DFT-PBEsol run on mercury zinc sulfide Hg₄ZnS₅ [#119], uniaxial strain ∥ [100]: +1% finished: frequency of the lowest Γ-point optical mode (negative values denote imaginary frequencies) = 22.09 cm⁻¹